crystal  space group  system  functional  C_Q(¹²¹Sb) [MHz]  asymmetry parameter of the electric-field-gradient (EFG) tensor  site spin magnetisation (Voronoi-cell integration) [electrons]  s-orbital spin population in the atom's PAW sphere [electrons]  PAW-sphere p spin population of the atom [electrons]  f-orbital spin population in the atom's PAW sphere [electrons]
diamond cubic Si  Fd-3m  Sb on Si's site next to interstitial Si, charge 0, spin 1/2, about Cs symmetry, nucleus: Sb with 2 Si at 2.45 to 2.47 Å, part of the defect and with the most spin  HSE06  -326  0.67  0.419  0.004  0.243  -0.001